Computed values

Zr$_{4}$SiC$_{3}$ (space group P6$_{3}$/mmc) / DFT-r2SCAN / formation energy from the elements: -0.94 eV per atom
BaPtO3 (space group P63/mmc) / DFT-r2SCAN / formation energy from the elements: -1.61 eV per atom
W3TeS5 (space group R3m) / DFT-r2SCAN / formation energy from the elements: -0.72 eV per atom
Al$_{2}$Sc$_{2}$C$_{3}$ (space group R$\bar{3}$m) / r2SCANh / formation energy from the elements: -0.62 eV per atom
Mo$_{16}$PtMg$_{7}$O$_{56}$ (space group P1) / DFT-HSE06 / formation energy from the elements: -2.07 eV per atom
LuW15O48 (space group P1) / r2SCAN+U / formation energy from the elements: -2.16 eV per atom
Ag2HfCl6 (space group R-3) / HSE06+D3 / formation energy from the elements: -1.42 eV per atom
Al$_{12}$Ag$_{13}$LaO$_{26}$ (space group P$\bar{1}$) / DFT-r2SCAN / formation energy from the elements: -2.15 eV per atom
Ti$_{6}$Ba$_{4}$O$_{13}$N (space group Fmm2) / DFT-r2SCAN / formation energy from the elements: -3.22 eV per atom
Nb$_{3}$Sc$_{2}$Sr$_{5}$Te$_{5}$ (space group I4/mmm) / DFT-PBEsol / formation energy from the elements: -1.10 eV per atom
Al$_{6}$Ga$_{3}$CdHg$_{3}$Pd$_{3}$Ir$_{8}$ (space group Pmm2) / DFT-PBEsol / formation energy from the elements: -0.64 eV per atom
Ti2WC2N (space group P63/mmc) / DFT-r2SCAN / formation energy from the elements: -1.02 eV per atom